compound & system & theory & C-H distance in the transition state (breaking bond) [Å] & magnitude of the transition state's imaginary frequency (rigid slab) [cm-1] & net Bader charge on the adsorbate in the transition state [e] & zero-point correction to the forward barrier [eV] \\
\hline
reaction (Cp)* → cyclo[CCHCHCHCH]* + H* on Si-terminated ZrSi2(021) (axes c < a < b) & - & rev-vdW-DF2 & 1.67 & 1033 & -1.10 & -0.18 \\
Mo(321) surface reaction cyclo[CH2CH2CH2CHCHCH]* → 1,3-cyclohexadiene* + H* & chd: 1,3-cyclohexadiene & rev-vdW-DF2 & 1.50 & 806 & -0.75 & -0.13 \\